Simulation summary

With r²SCAN, we obtain for Ag2HgSiSeTe3 in P1 an energy of formation of -0.12 eV/atom.
Calculations on Al6BAs7 in R3m with GFN1-xTB (tight binding) yield a volume of 20.5 Å³/atom.